Benchmark for Fe4Ta4Si7 (I4/mmm)

Lattice constant a: calculated: GGA-PBE 12.54 Å | lab: 12.591 Å (Co4Zr4Ge7 type)
Lattice constant c: calculated: GGA-PBE 5.003 Å | lab: 4.976 Å (Co4Zr4Ge7 type)